According to MACE-MPA-0 (machine-learned potential), AlIn5P5Sb (Pmm2) has a volume per atom of 26.9 A^3/atom. According to r2SCAN+SOC, Ag7Cd (Fmmm) (on the lattice of Ag7In) has a N(E) within ~0.2 eV of E_F of 0.256 states/eV per atom.